Within PBE0-D3(BJ), gaseous MoHF3 is found to have a r(Mo-H) between the central atom and the ligand of 1.654 Å, a r(Mo-F) between the central atom and the ligand of 1.842 Å, an intrinsic atomic orbital partial charge on the central molybdenum of 1.56 e and a central-atom Mo charge from Bader charge analysis of 2.15 e.
the gas-phase silylation MoHCp(CO)3 + SiH4 → Mo(SiH3)Cp(CO)3 + H2 was studied in ωB97X-D3(BJ), where its distance between the Mo and H atoms of the reacting bond in the first reactant equals 1.70 Å, its Mayer bond order of the reacting Mo-H bond in the first reactant equals 0.72, its Hirshfeld partial charge on the Mo atom of the first reactant equals 0.30 e, its r(H-Si) for the reacting bond of reactant 2 equals 1.48 Å and its Mayer's bond order for the reacting hydrogen-silicon bond in the second-listed reactant equals 0.96.
gaseous MoH(CO)3 (name: tricarbonylhydridomolybdenum) was studied in ωB97X-D3(BJ), where its R_Mo–H equals 1.771 Å, its shortest Mo–C bond length (central atom to ligand) equals 1.922 Å, its maximum centre-to-ligand Mo–C distance equals 1.980 Å, its min ∠C-Mo-C equals 83 deg, its widest C–Mo–C angle equals 92 deg and its smallest ∠(C–Mo–H) equals 80 deg.
Within ωB97X-D3(BJ), the gas-phase reaction MoH2Cp2 + Si(OH)(OSiH3)3 → MoH(OSi(OSiH3)3)Cp2 + H2 (second reactant: a molecular model of a lone silanol; surface modeled: silica) is found to have a distance between the Mo and H atoms of the reacting bond in the first reactant of 1.67 Å, a Mayer bond order of the reacting Mo-H bond in the first reactant of 0.84, a Hirshfeld partial charge on the Mo atom of the first reactant of 0.35 e, a r(H-O) for the reacting bond of reactant 2 of 0.96 Å and a Mayer's bond order for the reacting hydrogen-oxygen bond in the second-listed reactant of 0.93.
Within PBE0-D3(BJ), gaseous MoHBr3 is found to have a r(Mo-H) between the central atom and the ligand of 1.649 Å, a r(Mo-Br) between the central atom and the ligand of 2.367 Å, an intrinsic atomic orbital partial charge on the central molybdenum of 0.87 e and a central-atom Mo charge from Bader charge analysis of 1.52 e.
Within ωB97X-D3(BJ), the ligand redistribution MoCl5(g) + Si2H6(g) → MoHCl4(g) + SiH3SiH2Cl(g) is found to have a length of the newly formed Mo–H bond in the first product of 1.64 Å, a Mo-H Mayer BO (bond formed, product 1) of 0.92, a Hirshfeld stockholder charge on the first product's molybdenum atom of 0.61 e, a r_Si–Cl (new bond in product 2) of 2.06 Å, a Mayer bond order of the new Si-Cl bond in the second product of 1.11 and a Hirshfeld charge of the reaction-site Si atom in the second product of 0.25 e.
gaseous MoHCl3 was studied in PBE0-D3(BJ), where its r(Mo-H) between the central atom and the ligand equals 1.649 Å, its r(Mo-Cl) between the central atom and the ligand equals 2.226 Å, its intrinsic atomic orbital partial charge on the central molybdenum equals 1.00 e and its central-atom Mo charge from Bader charge analysis equals 1.71 e.
Within ωB97X-D3(BJ), the transition state of the gas-phase reaction MoH2Cp2 + Si(OH)(NH2)3 → MoH(OSi(NH2)3)Cp2 + H2 (singlet path; second reactant: a molecular model of a silanol on nitride; surface modeled: silicon nitride) is found to have a r_Mo–H (breaking bond) of 2.31 Å, a Mayer bond order of the scissile molybdenum–hydrogen bond of 0.25, a r_H–O (breaking bond) of 1.69 Å, a Mayer bond order of the scissile hydrogen–oxygen bond of 0.03, a bond-forming Mo···O distance of 2.72 Å and a Mayer bond order of the incipient Mo···O bond of 0.20.
Within ωB97X-D3(BJ), the transition state of the gas-phase protolysis MoH2Cp2 + HCl → MoHCp2Cl + H2 (singlet path) is found to have a r_Mo–H (breaking bond) of 2.36 Å, a Mayer bond order of the scissile molybdenum–hydrogen bond of 0.19, a r_H–Cl (breaking bond) of 2.22 Å, a Mayer bond order of the scissile hydrogen–chlorine bond of 0.07, a bond-forming Mo···Cl distance of 3.14 Å and a Mayer bond order of the incipient Mo···Cl bond of 0.36.
Within ωB97X-D3(BJ), gaseous MoH2F (name: fluorodihydridomolybdenum) is found to have a center–ligand internuclear distance R(Mo–H) of 1.701 Å, a R_Mo–F of 1.855 Å, a smallest ∠(F–Mo–H) of 115 deg, a largest angle subtended at Mo by F and H of 116 deg and a θ(H–Mo–H) of 107 deg.
Within ωB97X-D3(BJ), gaseous MoHCl4⁻ (triplet, anion of: tetrachlorohydridomolybdenum) is found to have a R_Mo–H of 1.670 Å, a shortest Mo–Cl bond length (central atom to ligand) of 2.276 Å, a maximum centre-to-ligand Mo–Cl distance of 2.377 Å, a min ∠Cl-Mo-Cl of 92 deg, a widest Cl–Mo–Cl angle of 169 deg and a smallest ∠(Cl–Mo–H) of 85 deg.
the gas-phase reaction MoCl5 + SiH(NH2)3 → MoHCl4 + SiCl(NH2)3 (second reactant: a molecular model of a hydride on nitride; surface modeled: silicon nitride) was studied in ωB97X-D3(BJ), where its length of the newly formed Mo–H bond in the first product equals 1.64 Å, its Mo-H Mayer BO (bond formed, product 1) equals 0.92, its Hirshfeld stockholder charge on the first product's molybdenum atom equals 0.61 e, its r_Si–Cl (new bond in product 2) equals 2.07 Å, its Mayer bond order of the new Si-Cl bond in the second product equals 1.10 and its Hirshfeld charge on Si in the second product equals 0.44 e.
Within ωB97X-D3(BJ), the ligand redistribution MoOCl3(g) + AlH3(g) → MoH(O)Cl2(g) + AlH2Cl(g) is found to have a length of the newly formed Mo–H bond in the first product of 1.66 Å, a Mo-H Mayer BO (bond formed, product 1) of 0.95, a Hirshfeld stockholder charge on the first product's molybdenum atom of 0.72 e, a r_Al–Cl (new bond in product 2) of 2.10 Å, a Mayer bond order of the new Al-Cl bond in the second product of 1.18 and a Hirshfeld charge on Al in the second product of 0.52 e.
Within ωB97X-D3(BJ), the transition state of the gas-phase ligand exchange MoH2Cp2 + Al(C2H5)3 → MoH(C2H5)Cp2 + AlH(C2H5)2 (singlet pathway) is found to have a r_Mo–H (breaking bond) of 2.54 Å, a Mayer bond order of the scissile molybdenum–hydrogen bond of 0.20, a r_Al–C (breaking bond) of 2.08 Å, a Mayer bond order of the scissile aluminum–carbon bond of 0.77, a bond-forming Mo···C distance of 3.00 Å and a Mayer bond order of the incipient Mo···C bond of 0.26.
Within ωB97X-D3(BJ), the gas-phase reaction MoH2Cp2 + Si(NH2)4 → MoH(NH2)Cp2 + SiH(NH2)3 (second reactant: a molecular model of an amino group; surface modeled: silicon nitride) is found to have a distance between the Mo and H atoms of the reacting bond in the first reactant of 1.67 Å, a Mayer bond order of the reacting Mo-H bond in the first reactant of 0.84, a Hirshfeld partial charge on the Mo atom of the first reactant of 0.35 e, a r(Si-N) for the reacting bond of reactant 2 of 1.72 Å, a Mayer's bond order for the reacting silicon-nitrogen bond in the second-listed reactant of 1.18 and a Hirshfeld partial charge on the Si atom of the second reactant of 0.46 e.
the gas-phase ligand exchange Mo(N(CH3)2)4 + BH3 → MoH(N(CH3)2)3 + BH2N(CH3)2 was studied in ωB97X-D3(BJ), where its length of the newly formed Mo–H bond in the first product equals 1.69 Å, its Mo-H Mayer BO (bond formed, product 1) equals 0.92, its Hirshfeld stockholder charge on the first product's molybdenum atom equals 0.62 e, its r_B–N (new bond in product 2) equals 1.39 Å, its Mayer bond order of the new B-N bond in the second product equals 1.45 and its Hirshfeld charge on B in the second product equals 0.10 e.
Within ωB97X-D3(BJ), gaseous MoH2 (name: molybdenum dihydride) is found to have a center–ligand internuclear distance R(Mo–H) of 1.714 Å and a θ(H–Mo–H) of 109 deg.
the gas-phase reaction MoH2Cp2 + cyclo[OSiH2OSiH2OSiH2OSiH2] → MoH(OSiH2OSiH2OSiH2OSiH3)Cp2 (second reactant: a molecular model of a siloxane ring of four Si; surface modeled: silica) was studied in ωB97X-D3(BJ), where its Mo–H distance in the product (broken bond) equals 4.06 Å, its Mayer bond order (MBO) of the cleaved Mo–H bond in the product equals 0.00, its length of the new molybdenum–oxygen bond in the reaction product equals 2.08 Å, its Mayer's bond order for the new molybdenum-oxygen bond in the reaction product equals 0.58, its length of the new silicon–hydrogen bond in the reaction product equals 1.49 Å and its Mayer's bond order for the new silicon-hydrogen bond in the reaction product equals 0.94.
the gas-phase ligand exchange MoH2Cp2 + Zn(C2H5)2 → MoH(C2H5)Cp2 + ZnH(C2H5) was studied in ωB97X-D3(BJ), where its distance between the Mo and H atoms of the reacting bond in the first reactant equals 1.67 Å, its Mayer bond order of the reacting Mo-H bond in the first reactant equals 0.84, its Hirshfeld partial charge on the Mo atom of the first reactant equals 0.35 e, its r(Zn-C) for the reacting bond of reactant 2 equals 1.96 Å, its Mayer's bond order for the reacting zinc-carbon bond in the second-listed reactant equals 0.97 and its Hirshfeld partial charge on the Zn atom of the second reactant equals 0.48 e.
Within ωB97X-D3(BJ), the gas-phase insertion MoH2Cp2 + SiCl2 → MoH(SiHCl2)Cp2 is found to have a distance between the Mo and H atoms of the reacting bond in the first reactant of 1.67 Å, a Mayer bond order of the reacting Mo-H bond in the first reactant of 0.84 and a Hirshfeld partial charge on the Mo atom of the first reactant of 0.35 e.
Within ωB97X-D3(BJ), the gas-phase ligand exchange MoO2Br2 + BH3 → MoH(O)2Br + BH2Br is found to have a length of the newly formed Mo–H bond in the first product of 1.70 Å, a Mo-H Mayer BO (bond formed, product 1) of 0.93, a Hirshfeld stockholder charge on the first product's molybdenum atom of 0.83 e, a r_B–Br (new bond in product 2) of 1.89 Å, a Mayer bond order of the new B-Br bond in the second product of 1.34 and a Hirshfeld charge on B in the second product of 0.15 e.
the gas-phase ligand exchange Mo(CH2CHCH2)Cp(CO)2 + Si2H6 → MoHCp(CO)2 + CH2CHCH2SiH2SiH3 was studied in ωB97X-D3(BJ), where its length of the newly formed Mo–H bond in the first product equals 1.67 Å, its Mo-H Mayer BO (bond formed, product 1) equals 0.80, its Hirshfeld stockholder charge on the first product's molybdenum atom equals 0.36 e, its r_Si–C (new bond in product 2) equals 1.89 Å, its Mayer bond order of the new Si-C bond in the second product equals 1.04 and its Hirshfeld charge of the reaction-site Si atom in the second product equals 0.23 e.
Within ωB97X-D3(BJ), the ligand redistribution MoCl5(g) + BH3(g) → MoHCl4(g) + BH2Cl(g) is found to have a length of the newly formed Mo–H bond in the first product of 1.64 Å, a Mo-H Mayer BO (bond formed, product 1) of 0.92 and a Hirshfeld stockholder charge on the first product's molybdenum atom of 0.61 e.
the transition state of the gas-phase reaction MoH2Cp2 + SiH3OH → MoH(OSiH3)Cp2 + H2 (singlet path; second reactant: a molecular model of a lone silanol, in its smallest model; surface modeled: silica) was studied in ωB97X-D3(BJ), where its r_Mo–H (breaking bond) equals 2.30 Å, its Mayer bond order of the scissile molybdenum–hydrogen bond equals 0.25, its r_H–O (breaking bond) equals 1.68 Å, its Mayer bond order of the scissile hydrogen–oxygen bond equals 0.05, its bond-forming Mo···O distance equals 2.72 Å and its Mayer bond order of the incipient Mo···O bond equals 0.22.